First-principles data

ZnGaInO4 [P2/m], Mn substitutional on Ga (MnGa), Ga and Zn ordered in rows, charge -1, spin 5/2, about Cs symmetry, nucleus: Ga with 5 O at 1.84 to 2.22 Å, 3.33 Å from the atom with the most spin, mean of 2 alike; r2SCAN on HSE06 geometries (remark: the isotropic part lacks core polarization; in a test radical the isotropic part was over 25% off the all-electron value); ⁶⁹Ga isotropic hyperfine coupling 12.8 MHz; Ga-69 dipolar hyperfine constant A_dip (A∥ = A_iso + 2A_dip) 0.50 MHz
wurtzite GaN [P63mc], F on N's site next to In on Ga's site, charge +1, spin 1/2, about Cs symmetry, nucleus: Ga with 4 N at 1.93 to 1.95 Å, 3.26 Å from the atom with the most spin, mean of 2 alike; DD-PBE0 on HSE06 geometries (remark: this charge is never the stable one; the isotropic part lacks core polarization); ⁶⁹Ga isotropic hyperfine coupling 33.7 MHz; Ga-69 dipolar hyperfine constant A_dip (A∥ = A_iso + 2A_dip) 2.16 MHz
GaP, Hg substitutional on Ga (HgGa), charge 0, spin 1/2, about Cs symmetry, nucleus: Ga with 4 P at 2.33 to 2.37 Å, 2.33 Å from the atom with the most spin; DD-PBE0 on HSE06 geometries (remark: probably depends on the cell's size; sensitive to the k-mesh; the isotropic part lacks core polarization); ⁶⁹Ga isotropic hyperfine coupling -25.4 MHz; Ga-69 dipolar hyperfine constant A_dip (A∥ = A_iso + 2A_dip) -0.92 MHz
GaAs, B-As pair (BGa–AsGa), charge +1, spin 1/2, about Cs symmetry, nucleus: Ga with 4 As at 2.45 to 2.46 Å, 10.52 Å from the atom with the most spin; PBEsol on HSE06 geometries (remark: the isotropic part lacks core polarization); ⁶⁹Ga isotropic hyperfine coupling 55.0 MHz; Ga-69 dipolar hyperfine constant A_dip (A∥ = A_iso + 2A_dip) 1.98 MHz